SevenNet-l3i5 (machine-learned potential) gives Pb5CdS6 (#164) (remark: without LO-TO splitting) a highest Γ-point phonon frequency of 241 cm^-1. HISS predicts that K3Ag3AsP (R3m) (remark: doubtful: it includes the strain energy of another functional's geometry) has an energy relative to the composition-weighted average of K3Ag3P2 and K3Ag3As2 in their R-3m forms of 1.045 meV per atom. WC predicts that GaPV2O8 (#12) has a magnetic moment per atom of 0.17 μB per atom. DFT (PBEsol) gives MoSi2-type Ti2Pd (-1.5% equibiaxial strain in (110)) a density of states within about 0.2 eV of the Fermi energy of 0.599 states/eV per atom, a mean magnitude of the group velocity on the Fermi surface of 4.273 10⁵ m/s, a total energy per atom referenced to zero strain of 5.466 meV per atom and an average in-plane normal stress (+ tensile, − compressive) of -3.978 GPa.